DFT results

CsNaSn₂ (C2/c, no. 15) by r²SCAN => volumetric mass density 4.03 g cm⁻³, ΔE vs. competing phases 11 meV per atom, cohesive energy 2.42 eV per atom
cesium dichloroiodide (CsICl₂) (Pa-3, no. 205) by r²SCAN+rVV10 => volumetric mass density 3.63 g cm⁻³, ΔE vs. competing phases 23 meV per atom, cohesive energy 2.58 eV per atom [measured: CsICl2 (R-3m): density 3.86 g/cm³]
Na₂CuCl₄ (C2/m, no. 12) by r²SCAN => volumetric mass density 2.51 g cm⁻³, ΔE vs. competing phases 15 meV per atom, cohesive energy 3.11 eV per atom
FeIr (P4/nmm, no. 129) by r²SCAN => volumetric mass density 15.64 g cm⁻³, ΔE vs. competing phases 142 meV per atom, cohesive energy 5.95 eV per atom, density of states at the Fermi level 0.74 per eV per atom
SrNi₄Cu (P-6m2, no. 187) by r²SCAN => volumetric mass density 7.45 g cm⁻³, ΔE vs. competing phases 28 meV per atom, cohesive energy 4.05 eV per atom, density of states at the Fermi level 0.71 per eV per atom
CoPtO4 (Fdd2) by r²SCAN => volumetric mass density 9.12 g cm⁻³, ΔE vs. competing phases 12 meV per atom, cohesive energy 4.48 eV per atom, density of states at the Fermi level 0.43 per eV per atom
YFe₃CoB (P6/mmm, no. 191) by r²SCAN => volumetric mass density 6.86 g cm⁻³, ΔE vs. competing phases 77 meV per atom, cohesive energy 5.01 eV per atom, density of states at the Fermi level 0.42 per eV per atom
Rb₂(OH)Br (P2₁/m, no. 11) by r²SCAN+rVV10 => volumetric mass density 3.49 g cm⁻³, ΔE vs. competing phases 9 meV per atom, cohesive energy 3.32 eV per atom
RbMn3O6 (C2/c) by r²SCAN+rVV10 => volumetric mass density 4.03 g cm⁻³, ΔE vs. competing phases 16 meV per atom, cohesive energy 4.94 eV per atom
Rb₂LiGaBr₆ (Fm-3m, no. 225) by r²SCAN+rVV10 => volumetric mass density 4.21 g cm⁻³, ΔE vs. competing phases 61 meV per atom, cohesive energy 3.03 eV per atom
Cu3VTe2Se2 (Cmm2) by r²SCAN => volumetric mass density 5.73 g cm⁻³, ΔE vs. competing phases 2 meV per atom, cohesive energy 3.68 eV per atom
PrB₂O₄Cl (P-1, no. 2) by r²SCAN+rVV10 => volumetric mass density 4.16 g cm⁻³, ΔE vs. competing phases 2 meV per atom
NaHgAs (P6₃/mmc, no. 194) by PBE => volumetric mass density 6.29 g cm⁻³, ΔE vs. competing phases 28 meV per atom, cohesive energy 1.66 eV per atom, density of states at the Fermi level 0.05 per eV per atom
CdPd3O4 (Pm-3n) by r²SCAN => volumetric mass density 8.62 g cm⁻³, ΔE vs. competing phases -1 meV per atom, cohesive energy 3.85 eV per atom, density of states at the Fermi level 0.14 per eV per atom
HfIr3 (P63/mmc) by r²SCAN => volumetric mass density 20.42 g cm⁻³, ΔE vs. competing phases 41 meV per atom, cohesive energy 7.74 eV per atom, density of states at the Fermi level 0.68 per eV per atom
AgBiOBr₂ (P4/nmm, no. 129) by r²SCAN+rVV10 => volumetric mass density 7.42 g cm⁻³, cohesive energy 3.24 eV per atom
TaIr₇ (P4/mmm, no. 123) by r²SCAN => volumetric mass density 21.78 g cm⁻³, cohesive energy 7.54 eV per atom, density of states at the Fermi level 0.80 per eV per atom
UTi2O6 (C2/m) by PBE => volumetric mass density 6.28 g cm⁻³, ΔE vs. competing phases 12 meV per atom, cohesive energy 7.06 eV per atom, density of states at the Fermi level 0.83 per eV per atom [measured: density 6.36 g/cm³ (brannerite, single crystal, X-ray density)]
LaZrZn₇ (R-3m, no. 166) by r²SCAN => volumetric mass density 7.32 g cm⁻³, ΔE vs. competing phases 7 meV per atom, cohesive energy 2.56 eV per atom, density of states at the Fermi level 0.40 per eV per atom
Rh₄Cu₂P₃ (I4/mmm, no. 139) by r²SCAN => volumetric mass density 8.44 g cm⁻³, cohesive energy 4.97 eV per atom, density of states at the Fermi level 0.418 per eV per atom
Pb2CuMoO6 (C2/c) by r²SCAN => volumetric mass density 6.35 g cm⁻³, cohesive energy 4.74 eV per atom
PaGeTe (I4/mmm, no. 139) by r²SCAN => volumetric mass density 9.46 g cm⁻³, ΔE vs. competing phases -74 meV per atom, cohesive energy 5.02 eV per atom, density of states at the Fermi level 0.60 per eV per atom
HoCoO3 (Pnma) by PBE => volumetric mass density 8.70 g cm⁻³, ΔE vs. competing phases 17 meV per atom
TiGaGe (Fdd2, no. 43), no spin by r²SCAN => volumetric mass density 6.56 g cm⁻³, cohesive energy 4.14 eV per atom, density of states at the Fermi level 0.63 per eV per atom